Simulation summary

Formula	Case	Theory	Remark	Result
InGaZnO₄ in the amorphous phase	In atom (bonded to 6 O at 2.06 to 2.34 Å), pristine, quenched model 4	HSE06 on r2SCAN geometries	such values missed their lab check, which had only other elements; a learned potential made the glass	quadrupole coupling C_Q of ¹¹⁵In -275 MHz
amorphous Si3N4 with 4.3 NH2 and 4.3 NH per nm²	reaction N-H* + Hf(NMe2)4 → N-Hf(NMe2)3* + HNMe2 (first ligand exchange), 1.16 nm² cell	rev-vdW-DF2//r2SCAN+rVV10	not checked against measurements; a more strongly bound state lies off this path; one patch of a glass that a learned potential made	adsorption energy before reaction (negative if bound) -0.94 eV